{"formula": "gas-phase reaction Si(OH)(OtBu)3 → Si(OH)(OtBu)2 + OtBu", "xc": "a collision-limit estimate on r²SCAN-D4//PBE0-D3(BJ)", "remark": "not checked against measurements", "log10 k∞ (s⁻¹), upper bound, 200 °C": -33.0, "log10 k∞ (s⁻¹), upper bound, 300 °C": -23.5, "log10 k∞ (s⁻¹), upper bound, 400 °C": -16.9}